First-principles data

- c-Si, Zn-O pair (Zn(Si)–Oᵢ), charge -1, spin 1/2, about Cs symmetry, nucleus: Si with 4 Si at 2.36 to 2.37 Å, 5.56 Å from the atom with the most spin: DD-PBE0 on HSE06 geometries (remark: the isotropic part lacks core polarization) A_iso(²⁹Si) -37.8 MHz, A_dip(²⁹Si) (A∥ = A_iso + 2A_dip) -5.64 MHz
- 4H-SiC, Si vacancy, 4H polytype, charge -2, spin 1, on the quasi-cubic site of Si, about Cs symmetry, nucleus: Si with 4 C at 1.82 to 1.90 Å, 4.89 Å from the atom with the most spin, mean of 2 alike: PBEsol on HSE06 geometries (remark: not fully relaxed; the isotropic part lacks core polarization) A_iso(²⁹Si) 8.01 MHz, A_dip(²⁹Si) (A∥ = A_iso + 2A_dip) -0.29 MHz